Within WC, Ba2SrMg3O6 (C2, No. 5) is found to have a ΔH_mix relative to BaMgO2 (P3121) and SrMgO2 (P3121) of 3.551 meV/atom.